DFT results

Crystal; Theory; Result
Sb for Si in plane 1 (site 1, with 3 Ti and 3 Si as neighbours) at a contact of amorphous Ti0.50Si0.50 on Si, sample 7; r2SCAN meta-GGA; "volume added by the dopant 10.7 Å³; energy left once the dopant is taken out 0.027 eV; volume change left once the dopant is taken out, in size 2.9 Å³"
As hopping along Si⁰-Si¹⁺-O at a thick Si(001)/SiO2 interface, model G (entry 22: Si-Si 2.34 Å, Si-O-Si 137°); HSE06 hybrid DFT; energy change in the hop 2.24 eV
oxygen on a monolayer of Rh on Pt(111), after 30 L of O2 at 200 K; r²SCAN (VASP); "adsorption energy of the last O atoms -1.77 eV; mean O adsorption energy -2.28 eV"
the insertion of AlH into H3Si-OCH3; MP2 (PySCF, basis: jun-cc-pV(Q+d)Z); binding energy of the complex 57.63 kJ/mol
P-for-Si substitution at plane 2, site 1 (4-fold coordinated by Si) in a-Co0.50Si0.50-on-Si contact sample 2; r2SCAN meta-GGA; "volume added by the dopant -1.45 Å³; energy left once the dopant is taken out -5e-05 eV; volume change left once the dopant is taken out, in size 0.23 Å³"
H2FSi–OCH3; ωB97M-V (PySCF); reaction energy with an F atom -1.699 eV
Ru (10-11) grain boundary with O segregated to interstitial sites 1 and 2; LDA (VASP, on a learned potential's structure, mesh ang: 32); "segregation energy per defect -1.99 eV; boundary energy -4.28 J/m²"
phosphorus dopant replacing silicon at site 7 of atomic plane 4 (coordinated by 4 Si) at the interface between silicon and amorphous Ti0.50Si0.50, wide sample 5; a tunnelling model on HSE06+SOC; log10 of the contact resistivity in Ω cm² -9.36
Σ11(113) cobalt boundary with its compressed lattice site occupied by P solute; LDA (VASP, mesh ang: 32); segregation energy per defect 0.0300 eV
Si hopping along Si⁰-Si³⁺-O at a Si(110)/SiO2 interface, model D (entry 1: Si-Si 2.29 Å, Si-O-Si 115°) at -0.1% strain; HSE06 (CP2K, on relaxed structures); migration barrier 0.51 eV
As-for-Si substitution at plane 3, site 1 (4-fold coordinated by Si) in a-Ti0.50Si0.50-on-Si contact sample 17; r2SCAN meta-GGA; "volume added by the dopant 1.98 Å³; energy left once the dopant is taken out 0.00042 eV; volume change left once the dopant is taken out, in size 0.26 Å³"
a (31-40) grain boundary in Ru; LDA (CP2K, on a learned potential's structure); specific resistance 0.715 fΩ m²